First-principles data

Task: estimate the r2SCAN-D4//PBE0-D3(BJ) result for the gas-phase reaction Ga(Me-amd) + H2O → Ga(OH) + HMe-amd (Me-amd: N,N'-dimethylacetamidinato) (remark: not checked against measurements).
Answer: reaction enthalpy at 298 K -6.2 kJ/mol